Simulation summary

(101)-oriented alpha-cristobalite SiO<sub>2</sub> with 4.9 Q3 Si-OH surface sites per nm², band of the Si-O stretch of OH bonded to Si (mixed with the bend of OH bonded to Si; motion of the slab's own bonds; one mode per cell) at the reacting site after the step O-HfCl3* + H → O-HfCl2* + HCl (earlier: HfCl4 binds at O-H and loses Cl as HCl), 1.6 nm² cell; rev-vdW-DF2 (remark: not checked against measurements; the product may have lower forms; less sure, as it couples to atoms that were held); IR intensity per cell with the field normal to the surface 41 km/mol